Calculated properties

r2SCAN predicts that LuZnPO (R-3m) (at 300 K) has a κ$_{ph}$ of 6.3 W/m·K, an isotope-pure lattice thermal conductivity (LTC) of 6.4 W/m·K, a κ$_{lat}$ (grain size 100 nm) of 3.9 W/m·K, a lattice heat diffusivity of 2.7 mm²/s, a constant-volume heat capacity of 2.30 MJ/(m³ K) and a C$_{v}$-weighted anharmonic phonon linewidth as % of frequency of 2.0.

r2SCAN+U gives Mg3VO4 (P2/c) (at 600 K) an a-axis lattice thermal conductivity of 11 W/m·K, a lattice thermal conductivity along the b axis of 9.0 W/m·K and a κ$_{ph}$ ∥ c of 12 W/m·K.